First-principles data

* NaAgF₂ (space group R-3m), (010) face, 9.8 Å slab: HSE06 calculated smallest direct gap 3.605 eV
* CsRbCd₂P₂ (space group P-3m1), (11-20) face, 8.8 Å slab: HSE06 calculated smallest direct gap 1.620 eV
* ZnTe (zinc telluride) (space group Pmmn): HSEsol calculated smallest direct gap 1.982 eV [experiment: ZnTe (cubic, F-43m): band gap = 2.26 eV (300 K)]
* Mg₂PbS₃, (11-20)-oriented slab, about 8 Å thick, orientation given in the ordered crystal's axes, with mercury in place of the outermost lead: optB86b-vdW calculated smallest direct gap 1.029 eV
* YScCSe (space group R3m), (11-20) face, 8.9 Å slab: HISS calculated smallest direct gap 1.571 eV
* CsPbAs (space group R3m): HISS calculated smallest direct gap 0.964 eV
* FrPbBi (space group Imm2), (010) surface, 10.8 Å film: HSE06 calculated smallest direct gap 0.927 eV
* HfS2 (space group R-3m): evGW0@PBEsol calculated smallest direct gap 3.234 eV
* Sr₃AsSb (space group Pmmn): r2SCAN calculated smallest direct gap 1.239 eV
* NaIn₂I₃ (space group Immm), (001) face, 14.3 Å slab: HSE06 calculated smallest direct gap 2.619 eV
* BeZnSn₂As₄ (space group I-4), (100) face, 8.6 Å slab: HSE06 calculated smallest direct gap 1.291 eV
* BaYAgSe₃ (space group Cmcm), (110) face, 8.1 Å slab: HSE12s calculated smallest direct gap 2.835 eV